## Ga1 Si1 V6 in Pm3̄, #200, under biaxial strain of -4.5% in the (001) plane, other dimensions fixed
PET-MAD-S 1.6 (machine-learned potential) results
elastic strain energy: 66.01 meV/atom
mean in-plane stress σ_∥ (positive = tensile): -20.26 GPa

## ordered Sc₀.₆Al₀.₄N in R3̄m, #166, under uniaxial strain of -0.75% in the [112̄0] direction
PET-OMat-S (machine-learned potential) results
elastic strain energy: 0.609 meV/atom
applied uniaxial stress (σ > 0 for tension): -2.590 GPa

## Ag1 Al3 in C2/m, #12, -1.6% (001) biaxial strain
EAM (force field) results
elastic strain energy: 3.893 meV/atom
mean in-plane stress σ_∥ (positive = tensile): -2.383 GPa

## Fe2Pt3Pd3 in P4mm, +0.8% biaxial strain in the (001) plane
EAM (force field) results
elastic strain energy: 1.177 meV/atom
mean in-plane stress σ_∥ (positive = tensile): 1.677 GPa

## Ga4TeSeS2 in Fmm2, -1.5% uniaxial strain along [001], other dimensions held
DFT (PBEsol) results
elastic strain energy: 0.710 meV/atom
applied uniaxial stress (σ > 0 for tension): -0.534 GPa

## GeSi2N4 in P21/m, +2% biaxial strain in the (001) plane, other dimensions held
DFT-LDA results
remark: doubtful
elastic strain energy: 14.07 meV/atom

## ordered AlP₀.₅As₀.₅ in R3m, #160, under biaxial strain of +2.4% in the (0001) plane, other dimensions fixed
DFT (PBE) results
elastic strain energy: 14.05 meV/atom
mean in-plane stress σ_∥ (positive = tensile): 4.000 GPa

## Y2GeO5 in C2/c, +1.6% biaxial strain in the (001) plane
DFT (PBE) results
elastic strain energy: 4.237 meV/atom
mean in-plane stress σ_∥ (positive = tensile): 3.049 GPa

## Cu2 Ga1 O4 Sc1 in P3̄m1, #164, sheared by +5.4% between the [112̄0] and [0001] axes
DFT (PBEsol) results
elastic strain energy: 2.503 meV/atom
tangential stress: 1.281 GPa

## O6 Pb2 Sc1 Ta1 in Amm2, #38, under uniaxial strain of -1% in the [001] direction
DFT (PBEsol) results
elastic strain energy: 0.604 meV/atom
applied uniaxial stress (σ > 0 for tension): -1.468 GPa

## Ta2 Ti1 W2 in Cm, #8, under uniaxial strain of -2.4% in the [001] direction
EAM (force field) results
elastic strain energy: 9.445 meV/atom
applied uniaxial stress (σ > 0 for tension): -7.672 GPa

## Co3 Cu2 in P3̄m1, #164, under uniaxial strain of +2.4% in the [0001] direction
MACE-MPA-0 (machine-learned potential) results
elastic strain energy: 5.141 meV/atom
applied uniaxial stress (σ > 0 for tension): 5.973 GPa

## WMo3Se4Te4 in Imm2, +2.25% biaxial strain in the (010) plane
rVV10 results
remark: doubtful
elastic strain energy: 11.56 meV/atom

## ordered SnTe₀.₅S₀.₅Se, ultrathin sheet, -0.75% equibiaxial in-plane strain
DFT (PBE) results
elastic strain energy: 1.149 meV/atom
mean normal membrane stress (tension positive): -0.447 N/m

## Cl3 Ga4 N3, ultrathin sheet, ε = +2% along the shortest lattice translation, zero transverse strain
PET-OMat-S+D3(BJ) (machine-learned potential) results
elastic strain energy: 4.579 meV/atom
uniaxial membrane stress (negative in compression): 2.674 N/m

## Co1 Fe5 Se6 in P3̄m1, #164, under uniaxial strain of -0.75% in the [112̄0] direction
PET-OMat-S (machine-learned potential) results
elastic strain energy: 0.153 meV/atom
applied uniaxial stress (σ > 0 for tension): -0.375 GPa